| Formula | Space group | System | Theory | Remark | Result |
|---|---|---|---|---|---|
| monoclinic chromium titanium telluride (CrTiTe4) | C2/m | - | r²SCAN+rVV10 | - | nearest neighbours (Cr–Te) 2.72 Å; nearest neighbours (Ti–Te) 2.75 Å |
| orthorhombic niobium ruthenium phosphide (NbRuP) | Pnma | dilute Sn impurity | r²SCAN | it replaces P | heat of solution at saturation 1.64 eV; change of volume 11.8 Å³ per solute atom |
| A15 V3Ge | Pm-3n | dilute As solute | r²SCAN | it replaces Ge | heat of solution at saturation 0.01 eV; change of volume -0.9 Å³ per solute atom |
| Sc0.75Gd1.25O3 | Ia-3 | random alloy | r²SCAN | - | mean nearest neighbour distances (Sc–O) 2.17 Å; mean nearest neighbour distances (Gd–O) 2.30 Å |
| monoclinic HfO2 | P21/c | Mg on Hf's site next to interstitial H | HSE | shallow levels aren't counted | lowest stable charge -3 e |
| alpha-Al2O3 | R-3c | Si on Al's site | r²SCAN | some electrons of Si_Al(-2) may be the host's own; some electrons of Si_Al(-3) may be the host's own | transition level above valence band (-2/-3) 7.28 eV |
| tetragonal calcium nickel oxide (Ca2NiO4) | I4/mmm | - | r²SCAN | - | net moment 0.01 μB per atom |
| ZnO2 | Pa-3 | (100) surface, ending in O over Zn, from the bulk band edges | HSE | - | ionization potential 6.51 eV |
| La3ZnGaSe7 | P63 | F on Se's site, site 6c at 0.09 0.57 0.73 | r²SCAN+rVV10 with HSE06 band edges | - | transition level above valence band (+1/-1) 1.52 eV; transition level below conduction band (+1/-1) 0.93 eV |
| coccinite (HgI2) | - | (0 0 1) slab, top layer I, then Hg, from the bulk band edges | HSE | - | ionization potential 6.56 eV |
| 3R-WS2 | R3m | S vacancy, site 3a at 0 0 0.42 | DD-RSH-CAM | - | transition level above valence band (0/-1) 1.12 eV; transition level below conduction band (0/-1) 0.52 eV |
| monoclinic Ba-In-Ga compound BaInGa | C2/m | (2 0 -1) slab, top layer Ba, then Ga | r²SCAN | - | outer atoms move out from slab middle (Ba) 0.17 Å |
| monoclinic GaTeF | Pm | Co replacing Ga, 1b position, fractional coordinates 0.14, 0.5, 0.52 | r²SCAN+rVV10 with HSE06 band edges | - | emission width at 300 K (electron capture at charge 0) 0.39 eV |
| CuAu-ordered Ga2AsP | P-4m2 | O replacing P | r²SCAN with HSE06 band edges | further charges may be stable | zero phonon line (hole capture at charge -1) 0.98 eV; relaxation energy (hole capture at charge -1) 0.69 eV; mean phonon energy (hole capture at charge -1) 17 meV; lower bound on the Huang Rhys factor (hole capture at charge -1) 40.8; classical barrier to nonradiative capture (hole capture at charge -1) 0.03 eV |
| C49 TiGe2 | - | (0 0 1) slab, top layer TiGe2, then TiGe2 | r²SCAN | - | surface energy 1.12 J/m² |
| monoclinic hafnium zirconium oxide (HfZrO4) | Pc | Al replacing Zr complexed with Ti replacing Hf, ordered mixed crystal | HSE | the host may rearrange around Al_Zr–Ti_Hf(+2); the host may rearrange around Al_Zr(+1); the host may rearrange around Ti_Hf(+2) | binding energy (positive if they attract) (Fermi level at the host's own trapped hole's level) 0.06 eV |